ordered Sr<sub>0.25</sub>Ca<sub>0.75</sub>Se (space group P4/mmm) was studied in r²SCAN+rVV10, where its rms displacement along one axis at 298 K (Sr) equals 0.089 Å, its rms displacement along one axis at 298 K (Ca) equals 0.099 Å and its rms displacement along one axis at 298 K (Se) equals 0.092 Å.

Within r²SCAN + spin-orbit coupling, ErWC<sub>2</sub> (space group Pnma) (remark: The undoped crystal's own electrons and holes change the coefficient by 10 μV/K or more up to 10²¹ per cm³ at 300 K, up to 10²¹ at 600 K and up to 10²¹ at 900 K, and the second set's often at heavier doping and lower temperature too. Those values, of which some even have their sign reversed, hang on the overlap, and on giving electrons and holes the same relaxation time. r2SCAN can close a real gap) is found to have a undoped Seebeck coefficient (c, 300 K) of -12 μV/K, a undoped Seebeck coefficient (c, 600 K) of -24 μV/K and a undoped Seebeck coefficient (c, 900 K) of -37 μV/K.